formula	symmetry	functional	result
MgSiPoTe4	I-4, tetragonal	r2SCAN+rVV10	heat of formation -0.32 eV/atom
Sc2Rh3Ge5	Cmc21, orthorhombic	r2SCAN meta-GGA	volume 16.4 A^3/atom